Task: estimate the r2SCAN+rVV10 result for Nb (100) grown on TiN (100).
Answer: work of separation 2.74 J/m², shortest distance across 2.21 Å and contact potential 0.727 eV

Q: What does r2SCAN with HSE06 band edges give for Os on AlP(110) (remark: this method failed a lab check: a barrier's change between two contacts on one III–V crystal; this method failed a lab check: a barrier's change between two nitrides or other such compounds on Si or Ge)?
A: The electron barrier is 0.427 eV and the hole barrier is 1.83 eV.

Q: What does r2SCAN+rVV10 give for TiN(001) on KBr(110) (rock salt structure) (remark: this method failed a lab check: a work of adhesion's change between two substrates)?
A: The work of separation is 0.360 J/m², the work of adhesion (at most twice the metal's surface energy) is 0.364 J/m² and the contact angle is 143 degrees.

Q: What does r2SCAN with HSE06 band edges give for MoZr on amorphous SiO2 (remark: a learned potential made the glass; doubtful)?
A: The hole barrier is 5.66 eV.

Q: What does r2SCAN+rVV10 with HSE06 band edges give for the TiN (001)/ZrSiO4 (100) interface?
A: The electron barrier is 1.18 eV.

Task: estimate the r2SCAN+rVV10 result for the Pd (111)/β-gallia-type Ga2O3 (010) interface (remark: this method failed a lab check: a work of adhesion's change between two substrates).
Answer: work of separation 1.85 J/m², work of adhesion (at most twice the metal's surface energy) 1.85 J/m² and contact angle 91.2 degrees

Task: estimate the r2SCAN meta-GGA result for Zr3GeN (Cmcm).
Answer: formation energy -1.30 eV/atom

Q: What does r2SCAN+rVV10 give for hexagonal C (0001) grown on Bi2Ti4O11 (100) (remark: this method failed a lab check: work of separation)?
A: The work of separation is 0.194 J/m².

Q: What does r2SCAN+rVV10 with HSE06 band edges give for the WS2 (0001)/ilmenite-type CaSnO3 (0001) heterojunction?
A: The valence offset (film less substrate) is 0.564 eV and the conduction offset (film less substrate) is -2.74 eV.

Q: What does r2SCAN+rVV10 give for R-3m RbDyS2(10-11) on P42/mnm SnO2(100)?
A: The work of separation is 0.658 J/m², the shortest distance across is 2.32 Å and the interface dipole is -2.16 eV.

Task: estimate the r2SCAN meta-GGA result for a (11-2)-oriented La2Ti2SiO9 surface (C2/m).
Answer: surface energy 1.07 J/m2

Q: What does r2SCAN+rVV10 with HSE06 band edges give for the Tl (0001)/Na2O (111) interface?
A: The electron barrier is 1.61 eV.

Task: estimate the r2SCAN meta-GGA result for Zr deposited on amorphous ZrO2 (remark: a learned potential made the glass; this method failed a lab check: effective work function on HfO₂).
Answer: effective work function 3.66 eV

Q: What does r2SCAN+rVV10 give for rock-salt NbN (100) grown on Te4O9 (0001) (remark: this method failed a lab check: work of separation)?
A: The work of separation is 1.73 J/m².

Task: estimate the r2SCAN+rVV10 result for Fm-3m Ag(100) on I4/mcm TiSb2(110).
Answer: work of separation 1.71 J/m², shortest distance across 2.61 Å and contact potential -0.502 eV

Task: estimate the r2SCAN meta-GGA result for the NiSi/InGaAs2 (110) metal-semiconductor junction.
Answer: interface energy 1.08 J/m²

Q: What does HSE06 with r2SCAN's spin-orbit shift give for an InOCl/WS2 van der Waals heterostructure?
A: The calculated lower sheet's gap is 2.04 eV and the calculated upper sheet's gap is 4.25 eV.

Task: estimate the r2SCAN+rVV10 result for Pbcn W2C(101) on Fm-3m Au(100), fit 4.
Answer: work of separation 3.36 J/m², shortest distance across 2.51 Å and contact potential -0.879 eV

Q: What does r2SCAN meta-GGA give for Ti5Ge3 on Si(110)?
A: The interface energy is 0.0452 J/m².

Q: What does r2SCAN+rVV10 with HSE06 band edges give for Pnnm Pd2B(010) on Pnma BaSi2O5(100) (remark: this method failed a lab check: a barrier's change between two metals on one substrate)?
A: The electron barrier is 2.57 eV and the hole barrier is 4.11 eV.

Q: What does HSE06 with spin–orbit coupling give for the junction between GaP and GaAs0.625P0.375, strained to GaP (001)?
A: The electron barrier from the first layer into the second is -0.0156 eV, the hole barrier from the first layer into the second is -0.484 eV, the calculated first layer's gap is 2.22 eV and the calculated second layer's gap is 1.72 eV.

Task: estimate the r2SCAN+rVV10 with HSE06 band edges result for P42/mnm MoO2(001) on R3m InSe(0001) (remark: this method failed a lab check: a barrier's change between two metals on one substrate).
Answer: electron barrier -0.251 eV and hole barrier 1.37 eV

Task: estimate the r2SCAN+rVV10 result for Ti2N (110) grown on VN (100).
Answer: work of separation 3.93 J/m², shortest distance across 1.92 Å and contact potential -0.351 eV

Task: estimate the r2SCAN meta-GGA result for monoclinic ScOF (P2_1/c).
Answer: net magnetic moment 0.00 μB/atom

Q: What does r2SCAN+rVV10 with HSE06 band edges give for the Ba3In2O6 (001)/LaSeF (10-10) heterojunction?
A: The valence offset (film less substrate) is -0.636 eV and the conduction offset (film less substrate) is -0.968 eV.

Q: What does r2SCAN+rVV10 give for TaN (10-10) [P-6m2] grown on Cu2HgSiTe4 (001)?
A: The shortest distance across is 1.97 Å and the interface dipole is 0.781 eV.

Task: estimate the r2SCAN+rVV10 result for LaMg (100) grown on Cs (100).
Answer: work of separation 0.478 J/m², shortest distance across 3.82 Å and contact potential 1.44 eV

Task: estimate the r2SCAN+rVV10 with HSE06 band edges result for 1L phosphorene in contact with IrO2 (110) (remark: the sheet didn't stay whole; this method failed a lab check: a barrier's change between two contacts, against spectra).
Answer: electron barrier 0.306 eV and hole barrier 1.21 eV

Task: estimate the r2SCAN+rVV10 result for TlErS2 (0001) grown on orthorhombic perovskite BaTiO3 (100).
Answer: work of separation 0.272 J/m², shortest distance across 2.93 Å and interface dipole -0.254 eV

Q: What does r2SCAN+rVV10 give for Mg (0001) grown on GaSe (0001) [P6_3/mmc]?
A: The shortest distance across is 3.12 Å and the interface dipole is -0.113 eV.

Task: estimate the r2SCAN+rVV10 with HSE06 band edges result for the PtAs2 (100)/KF (100) heterojunction.
Answer: valence offset (film less substrate) 2.49 eV

Q: What does HSE06 with spin–orbit coupling give for the junction between Zn0.6875Cd0.3125Se and Zn0.8125Cd0.1875S0.1875Se0.8125, strained to Zn0.75Cd0.25Se (001)?
A: The electron barrier from the first layer into the second is 0.126 eV, the hole barrier from the first layer into the second is 0.0684 eV, the calculated first layer's gap is 1.91 eV and the calculated second layer's gap is 2.10 eV.